| formula | space group | method | ΔHf [eV per atom] |
|---|---|---|---|
| TlLu3V4O16 | P-4m2, tetragonal | DFT-r2SCAN | -2.88 |
| Ca8As2S5 | Cmc21, orthorhombic | DFT-r2SCAN | -2.07 |